BaBiAlSe4 [P21/m] | r2SCAN+rVV10 | magnitude of the Bi quadrupole coupling constant 252 MHz | highest NQR transition frequency for Bi 39.9 MHz | Vzz(Al) -0.48 ×10²¹ V/m² | EFG asymmetry parameter η at the Al site 0.07 | magnitude of the Al quadrupole coupling constant 1.72 MHz | highest NQR transition frequency for Al 0.514 MHz